DFT results

HfZrO4 (space group P21), Li on Zr's site, an ordered alloy by DD-RSH-CAM => nearest-neighbour Li–O distance, charge state -3 2.02 Å, off-center displacement of Li (charge state -3) 0.32 Å